Crystal	Symmetry	Case	experiment	Functional	Remark	Result
the aqueous conversion of [Cu(NH3)(H2O)4]²⁺ (square pyramidal, doublet) to [Cu(NH3)(H2O)5]²⁺ (octahedral, doublet)	-	balanced by liquid water	-	r2SCAN-D4/SMD//B3LYP-D4 with no outer waters	not checked against measurements	standard Gibbs energy change (ΔG°, 25 °C) -4.3 kJ mol⁻¹
a-Al2O3 (7.2 OH/nm²)	-	reaction [C4H7O2]* + MoO2Cl2 → Cl* + [C4H7O2]MoO2Cl* at a full inhibitor layer of butanoic acid (bound by nPrCOOH + OH* → C4H7O2* + H2O; 4.5 per nm²), 1.11 nm² cell, gas at 10 Pa	-	transition-state theory on optB88-vdW//r2SCAN+rVV10	not checked against measurements; an unconfirmed saddle; one patch of a glass that a learned potential made; the slab has a lower form; with estimated vibrations	lg(k/s⁻¹) for the reaction starting from the adsorbed state, 400 °C 2.1
pseudomorphic Cu film on the bare Ti-terminated TiN(111) surface	-	-	-	rev-vdW-DF2	the same calculation in r2SCAN+rVV10 missed its lab check on wetting; the slab's magnetism may be an artefact	per-atom energy of deposited monolayer 1 relative to the unstrained bulk metal (negative if the film wets the substrate) -0.28 eV; energy cost per atom of growing monolayer 2 from strain-free bulk metal 0.29 eV; energy cost per atom of growing monolayer 3 from strain-free bulk metal 0.31 eV; change in surface energy on adding the first monolayer, relative to the bulk metal -0.59 J m-2; adsorption energy per atom of the first monolayer, free-atom reference (positive = exothermic) 3.88 eV
CH3N(CH3)CH2C(CH2)O* + O* -> CH3N(CH3)CHC(CH2)O* + OH* on Cu (111)	-	-	-	harmonic transition-state theory on RPBE//rev-vdW-DF2	-	log10 of the site-normalized forward rate constant in s⁻¹ at unit coverages, 200 °C 8.4; log10 of the site-normalized forward rate constant in s⁻¹ at unit coverages, 300 °C 9.3; log10 of the site-normalized forward rate constant in s⁻¹ at unit coverages, 400 °C 9.9; log10 of the reverse reaction rate per site in s⁻¹ at unit coverages and 300 °C 5.1
reaction TaI5(g) + SiH3N(CH3)2(g) → Ta(N(CH3)2)I4(g) + SiH3I(g) (ligand exchange)	-	-	-	ωB97X-D3(BJ)	-	interatomic distance R(Ta-N) of the newly created bond in the first product 1.90 Å; first-product Mayer bond order for the newly created Ta–N bond 1.38; q_Ta (Hirshfeld, product 1) 0.45 e; length of the newly formed Si–I bond in the second product 2.42 Å; Mayer bond order of the second product's new silicon–iodine bond 1.14; Hirshfeld charge on Si in the second product 0.28 e
conversion of Si(OH)3(CH2NH2) and H2O to CH3(NH2) and Si(OH)4 in an aqueous medium	-	undissociated molecules at 1 mol/L in pure water, no explicit solvent	-	r2SCAN-D4/SMD//B3LYP-D4	checked against only a few measurements	G(products) − G(reactants) at 25 °C -122.7 kJ mol⁻¹
fourth transition state in the aqueous cleavage of the V-O bond of VO(OH)2-OVO(OH)2 (a cluster model of V2O5) by H2O2 (keeping its O-O bond)	-	3 further explicit waters, etchant at 1 mol/L, a path on which the metal first binds the new group; at this point: H transfer	-	ωB97M-V/SMD//B3LYP-D4	-	WBI of the V–O bond to the leaving group 0.59; IAO-derived charge of the vanadium center 1.46 e; IAO partial charge of the leaving oxygen atom -0.81 e
the aqueous equilibrium C6H10NO6⁺ ⇌ C6H9NO6 + H⁺	-	ligand, in any protonation state: nitrilotriacetate	-	PBE0-D3(BJ)/SMD//B3LYP-D4 with no outer waters and a literature proton hydration energy	the same calculation in ωB97M-V/SMD missed its lab check; the method's mean absolute error on like measurements is 3.8 log units	pK_a at 25 °C 1.8
PtSi (platinum silicide)	Pnma, #62	(201) facet, outer planes as cut: Pt/Si/Si/Pt at depths of 0.0/0.3/0.6/0.9 Å, axes: 5.7 × 3.6 × 6.0 Å	PtSi (Pnma): work function 4.97 eV	r2SCAN+rVV10//rev-vdW-DF2	not checked against measurements	work function 5.02 eV
amorphous In-Zn oxide (In:Zn = 1:1)	-	O atom (bonded to 2 In and 2 Zn; 3.52 Å from the defect) at interstitial H (charge -1; as H on metal; nearest metals In at 2.0 Å, In at 2.0 Å, Zn at 2.8 Å, In at 2.9 Å and In at 3.8 Å)	-	HSE06 on r2SCAN geometries	such values missed their lab check; a learned potential made the glass; usually not the lowest form at this charge	¹⁷O quadrupolar coupling constant C_Q -1.80 MHz
Ca-Si co-doped wurtzite AlN with 16.7% Ca and 16.7% Si on the cation sites	-	(0001) film at +1% biaxial strain, one quasi-random Al32Ca8Si8N48 cell, single domain	-	r2SCAN+rVV10	this method missed its lab check	effective piezoelectric coefficient d33,f of a clamped film along the film normal 4.48 pm/V
non-crystalline InGaZnO4 formed by cooling at 3 kelvin per picosecond	-	O atom (bonded to 2 In, 1 Ga and 1 Zn at 1.85 to 2.31 Å), defect-free, quenched sample 4	-	DFT (r2SCAN)	such values missed their lab check; a learned potential made the glass	¹⁷O quadrupolar coupling constant C_Q 2.57 MHz; quadrupolar asymmetry 0.59